Simulation summary

Formula, Space group, System, Functional, Remark, Surface energy per unit area [J/m^2]
FeSi, C2/m, (5 1 0)-oriented surface, DFT (r2SCAN), -, 1.85
BaHfLa₃O₁₂ScY₂, P1, (0 0 1)-oriented surface, DFT (r2SCAN), may be polar, 1.22